Calculated properties

Task: estimate the LDA result for TiNbCo$_{2}$NiAl (C2/m) (remark: doubtful: it includes the strain energy of another functional's geometry).
Answer: E$_{mix}$ (ref. Ti$_{2}$Co$_{2}$NiAl and Nb$_{2}$Co$_{2}$NiAl, both Cmmm) 26.94 meV atom⁻¹